An O_Sb center in zinc-blende GaSb in #216 (1E20 defects/cm3 of charge -1, O relaxes away from the ideal site, phonon scattering by carriers not included) was studied in PBEsol (partly with r2SCAN force constants) + T-matrix and Boltzmann transport (remark: the same calculation in r2SCAN missed its lab check on dopants that give free carriers; from a small supercell, whose images affect the defect strongly; the host's gap nearly or wholly closes in this functional; sensitive to a small gap between the defect's levels), where its lattice thermal conductivity at 300 K with defect scattering from the mass difference only equals 22.6 W m-1 K-1.

La on C's site in 4H-SiC in P63mc (4H polytype, hexagonal (h) C site, charge +3, La relaxed off the site, no free-carrier scattering, 1e20 defects/cm³, averaged over directions) was studied in HSE06 (partly with r2SCAN force constants) + T-matrix and Boltzmann transport (remark: the same calculation in r2SCAN missed its lab check on dopants that give free carriers; the defect's scattering is probably a little low; from a small supercell, whose images affect the defect strongly), where its lattice thermal conductivity at 300 K with defect scattering from force-constant changes only equals 161 W m-1 K-1.

Within r2SCAN + T-matrix and Boltzmann transport, a Gd_Ga center in β-Ga2O3 in #12 (octahedral Ga site, neutral charge state, directionally averaged) (remark: this method missed its lab check) is found to have a lattice thermal conductivity at 300 K for a defect concentration of 1 × 10¹⁷ cm⁻³ of 18.7 W m-1 K-1, a κL at 300 K with 1 × 10¹⁸ defects/cm³ of 18.6 W m-1 K-1, a phononic thermal conductivity at 300 K with 1 × 10¹⁹ defects per cubic centimetre of 17.5 W m-1 K-1, a κ_latt(300 K) at a defect concentration of 1×10²⁰ cm⁻³ of 13.4 W m-1 K-1 and a lattice thermal conductivity κL (300 K, 1e21 defects/cm³) of 6.92 W m-1 K-1.

A Mg_C center in C in #227 (charge q = 0, 2S = 2) was studied in PBEsol (partly with r2SCAN force constants) + T-matrix and Boltzmann transport (remark: the same calculation in r2SCAN missed its lab check; leaves out scattering by the defect's spin or reorientation; rough, as its spin state depends on the k-points; sensitive to a small gap between the defect's levels), where its lattice thermal conductivity at 300 K for a defect concentration of 1 × 10¹⁷ cm⁻³ equals 2260 W m-1 K-1, its κL at 300 K with 1 × 10¹⁸ defects/cm³ equals 1950 W m-1 K-1, its phononic thermal conductivity at 300 K with 1 × 10¹⁹ defects per cubic centimetre equals 1060 W m-1 K-1 and its κ_latt(300 K) at a defect concentration of 1×10²⁰ cm⁻³ equals 290 W m-1 K-1.

A Ni_Al center in w-AlN (-2 charge state with 1 unpaired spin, without phonon-carrier scattering, isotropic average) was studied in HSE06 (partly with r2SCAN force constants) + T-matrix and Boltzmann transport (remark: the same calculation in r2SCAN missed its lab check on dopants that give free carriers; the defect's scattering is probably a little low; leaves out scattering by the defect's spin or reorientation; rough, as an atom is too loosely held to be harmonic), where its lattice thermal conductivity at 300 K for a defect concentration of 1 × 10¹⁷ cm⁻³ equals 339 W m-1 K-1, its κL at 300 K with 1 × 10¹⁸ defects/cm³ equals 332 W m-1 K-1, its phononic thermal conductivity at 300 K with 1 × 10¹⁹ defects per cubic centimetre equals 279 W m-1 K-1, its κ_latt(300 K) at a defect concentration of 1×10²⁰ cm⁻³ equals 131 W m-1 K-1 and its lattice thermal conductivity κL (300 K, 1e21 defects/cm³) equals 30.4 W m-1 K-1.

Within r2SCAN + T-matrix and Boltzmann transport, an Ir_Si center in diamond cubic Si in #227 (q = -1, no scattering by free electrons or holes) (remark: this method missed its lab check on dopants that give free carriers; rough, as it's largely extrapolated to long waves; rough, as its electronic state depends on the k-points) is found to have a lattice thermal conductivity κL (300 K, 1e21 defects/cm³) of 9.07 W m-1 K-1.

Within HSE06 (partly with r2SCAN force constants) + T-matrix and Boltzmann transport, a Li_i center in rutile SnO2 in #136 (charge +1, defect conc. 1E20 cm-3, w/o free-carrier scattering) (remark: the same calculation in r2SCAN missed its lab check on dopants that give free carriers; the defect's scattering is probably a little low) is found to have a 300 K lattice thermal conductivity k⊥c of 34.3 W m-1 K-1 and a lattice contribution to the thermal conductivity in the c direction at 300 K of 53.2 W m-1 K-1.

A Sb_Zn center in sphalerite ZnTe (charge +1, defect conc. 1E20 cm-3, w/o free-carrier scattering) was studied in HSE06 (partly with r2SCAN force constants) + T-matrix and Boltzmann transport (remark: the same calculation in r2SCAN missed its lab check on dopants that give free carriers; the defect's scattering is probably a little low; from a small supercell, whose images affect the defect strongly), where its lattice thermal conductivity at 300 K with defect scattering from force-constant changes only equals 7.19 W m-1 K-1.

Within HSE06 (partly with r2SCAN force constants) + T-matrix and Boltzmann transport, a Fe_i center in wurtzite GaN in #186 (defect conc. 1E20/cm3, q = +2, 4 unpaired e⁻, directional avg., excl. free-carrier scattering) (remark: the same calculation in r2SCAN missed its lab check on dopants that give free carriers; the defect's scattering is probably a little low; leaves out scattering by the defect's spin or reorientation; the force constants are rough) is found to have a lattice thermal conductivity κL at 300 K with the defect modeled as a massless force-constant perturbation of 91.7 W m-1 K-1.

A Si_Zn center in sphalerite ZnSe (q = +2, no scattering by free electrons or holes) was studied in r2SCAN + T-matrix and Boltzmann transport (remark: this method missed its lab check on dopants that give free carriers; the defect's scattering is probably a little low), where its lattice thermal conductivity at 300 K for a defect concentration of 1 × 10¹⁷ cm⁻³ equals 18.2 W m-1 K-1, its κL at 300 K with 1 × 10¹⁸ defects/cm³ equals 18.1 W m-1 K-1, its phononic thermal conductivity at 300 K with 1 × 10¹⁹ defects per cubic centimetre equals 17.4 W m-1 K-1, its κ_latt(300 K) at a defect concentration of 1×10²⁰ cm⁻³ equals 13.6 W m-1 K-1 and its lattice thermal conductivity κL (300 K, 1e21 defects/cm³) equals 7.36 W m-1 K-1.

Within r2SCAN + T-matrix and Boltzmann transport, a Cd_Si center in β-Si3N4 (charge state -2, free-carrier scattering neglected, defect concentration 1 × 10²⁰ cm⁻³, directionally averaged) (remark: this method missed its lab check on dopants that give free carriers; the defect's scattering is probably a little low; this method makes the pure crystal's conductivity far too high) is found to have a κph at 300 K for a 20 nm phonon-boundary scattering length of 15.6 W m-1 K-1, a κph at 300 K for a 100 nm phonon-boundary scattering length of 25.6 W m-1 K-1 and a κph at 300 K for a 1000 nm phonon-boundary scattering length of 35.4 W m-1 K-1.

Interstitial Co in cubic BAs in F-43m (charge +1, 2 unpaired electrons, no free-carrier scattering, 1e20 defects/cm³) was studied in r2SCAN + T-matrix and Boltzmann transport (remark: this method missed its lab check on dopants that give free carriers; leaves out scattering by the defect's spin or reorientation), where its lattice thermal conductivity κL at 300 K with the defect modeled as a massless force-constant perturbation equals 188 W m-1 K-1.